DFT results

Within r2SCAN on HSE06 geometries, interstitial C next to interstitial O in 4H-SiC in P63mc (4H polytype, charge +1, spin 1/2, about Cs symmetry, nucleus: C with 1 C at 1.44 Å and 3 Si at 1.85 to 1.92 Å, 1.44 Å from the atom with the most spin) is found to have a N↑ − N↓ in the atom's Voronoi cell of 0.063 electrons.
A Ge substitutional on N in wurtzite GaN (charge +2, spin 3/2, about C3v symmetry, nucleus: Ga with 4 N at 1.92 to 1.96 Å, 5.0 Å from the atom with the most spin, mean of 6 alike) was studied in DD-PBE0 on HSE06 geometries, where its N↑ − N↓ in the atom's Voronoi cell equals 0.007 electrons.